HBr adsorbed on clean Si(100)-p(2×2) with tilted dimers, 3.4 molecules nm⁻², reaction HBr(g) → HBr(surface, split or whole), 1.18 nm² surface cell by r2SCAN+rVV10 (remark: this method missed its lab check on metals) -> mean reaction energy (from zero up to this coverage) -3.07 eV, mean reaction energy (from 1.7 per nm² up to this coverage) -3.12 eV
bare InP(110) following fluorine adsorption, 4.1 × 10¹⁴ cm⁻² F added, reaction F(g) → F(surface), 1.47 nm² surface cell by HSE06//r2SCAN+rVV10 (remark: r2SCAN+rVV10 missed its lab check on metals; a rebuilt layer, which a real surface needn't reach) -> mean reaction energy (from zero up to this coverage) -4.11 eV
fluorinated cubic bixbyite In2O3(111) (initial bridging F density 3.4 nm⁻²) at an adsorbed HF coverage of 2.3 nm⁻², reaction HF(g) → HF(surface, split or whole), 1.78 nm² surface cell by r2SCAN+rVV10 (remark: not checked against measurements; a rebuilt layer, which a real surface needn't reach) -> mean reaction energy (from zero up to this coverage) -1.42 eV, mean reaction energy (from 1.1 per nm² up to this coverage) -1.52 eV
GaN(0001) surface with 3/4 ML OH and 1/4 ML H2O atop Ga, after substitution of Cl for 5.7 OH per nm², reaction OH(surface) + 1/2 Cl2(g) → Cl(surface) + 1/2 O2(g) + 1/2 H2(g), 1.05 nm² surface cell by RPBE//r2SCAN+rVV10 (remark: not checked against measurements; a rebuilt layer, which a real surface needn't reach; the polar slab has an unscreened field; the starting surface has a lower form) -> mean reaction energy (from zero up to this coverage) 1.05 eV
Ag(111) slab, initially bare, with Cl surface coverage of 10.4 atoms per square nanometre, reaction Cl(g) → Cl(surface), 0.86 nm² surface cell by RPBE//r2SCAN+rVV10 (remark: r2SCAN+rVV10 missed its lab check; a rebuilt layer, which a real surface needn't reach) -> mean reaction energy (from zero up to this coverage) -2.23 eV
Si0.5Ge0.5(100)-(2×1), with one H on each dimer atom, after replacing 1.6 H per nm² by Br, reaction H(surface) + 1/2 Br2(g) → Br(surface) + 1/2 H2(g), 1.23 nm² surface cell by RPBE//r2SCAN+rVV10 (remark: r2SCAN+rVV10 missed its lab check on metals; one random arrangement of the alloy) -> mean reaction energy (from zero up to this coverage) -1.18 eV
HF/a-InGaZnO4 (coverage 1.7 nm⁻², clean starting surface), reaction HF(g) → HF(surface, split or whole), 1.16 nm² surface cell by rev-vdW-DF2//r2SCAN+rVV10 (remark: not checked against measurements; a rebuilt layer, which a real surface needn't reach; one patch of a glass that a learned potential made) -> mean reaction energy (from zero up to this coverage) -1.61 eV, mean reaction energy (from 0.9 per nm² up to this coverage) -1.57 eV
Cu(110) slab, initially bare, with Br surface coverage of 8.4 atoms per square nanometre, reaction HBr(g) → Br(surface) + 1/2 H2(g), 0.72 nm² surface cell by r2SCAN+rVV10 (remark: this method missed its lab check) -> mean reaction energy (from zero up to this coverage) -1.59 eV
initially bare W(110), after adsorbing 10.6 Cl per nm², reaction 1/2 Cl2(g) → Cl(surface), 0.85 nm² cell by RPBE//r2SCAN+rVV10 (remark: r2SCAN+rVV10 missed its lab check) -> mean reaction energy (from zero up to this coverage) -1.85 eV, mean reaction energy (from 7.1 per nm² up to this coverage) -1.21 eV
Al(111) slab, initially bare, with N surface coverage of 10.9 atoms per square nanometre, reaction 1/2 N2(g) → N(surface), 0.83 nm² surface cell by RPBE//r2SCAN+rVV10 (remark: r2SCAN+rVV10 missed its lab check; a rebuilt layer, which a real surface needn't reach) -> mean reaction energy (from zero up to this coverage) -1.30 eV, mean reaction energy (from 7.3 per nm² up to this coverage) -1.72 eV
Mo(100) slab, initially bare, with N surface coverage of 5.1 atoms per square nanometre, reaction 1/2 N2(g) → N(surface), 0.79 nm² surface cell by r2SCAN+rVV10 (remark: this method missed its lab check; r2SCAN+rVV10's magnetism here may be an artefact) -> mean reaction energy (from zero up to this coverage) -2.73 eV, mean reaction energy (from 2.5 per nm² up to this coverage) -2.82 eV
rearranged form of bare monoclinic HfO2(001), after replacing 0.9 O per nm² by 2 F each, reaction O(surface) + F2(g) → 2 F(surface) + 1/2 O2(g), 1.05 nm² cell by rev-vdW-DF2//r2SCAN+rVV10 (remark: not checked against measurements; a rebuilt layer, which a real surface needn't reach) -> mean reaction energy (from zero up to this coverage) -5.86 eV
anatase TiO2(101) with 5.2 HF per nm² adsorbed on the clean surface, reaction HF(g) → HF(surface, split or whole), 1.16 nm² surface cell by RPBE//r2SCAN+rVV10 (remark: not checked against measurements) -> mean reaction energy (from zero up to this coverage) -0.78 eV, mean reaction energy (from 3.4 per nm² up to this coverage) -0.78 eV
initially bare AlN(10-10), after adsorbing 19.4 F per nm², reaction HF(g) → F(surface) + 1/2 H2(g), 0.93 nm² cell by r2SCAN+rVV10 (remark: not checked against measurements; a rebuilt layer, which a real surface needn't reach) -> mean reaction energy (from zero up to this coverage) -1.13 eV
initially bare Pd(110), after adsorbing 2.3 Cl per nm², reaction Cl(g) → Cl(surface), 0.86 nm² cell by r2SCAN+rVV10 (remark: this method missed its lab check; its electronic state is in doubt; r2SCAN+rVV10's magnetism here may be an artefact) -> mean reaction energy (from zero up to this coverage) -3.50 eV
rearranged form of bare β-Si3N4(0001), after replacing 2 N by 3 O at 1.3 places per nm², reaction 2 N(surface) + 3 H2O(g) → 3 O(surface) + 2 NH3(g), 1.50 nm² surface cell by r2SCAN+rVV10 (remark: not checked against measurements; a rebuilt layer, which a real surface needn't reach; its edge-sharing tetrahedra may be unusually reactive) -> mean reaction energy (from zero up to this coverage) -5.26 eV, mean reaction energy (from 0.7 per nm² up to this coverage) -5.74 eV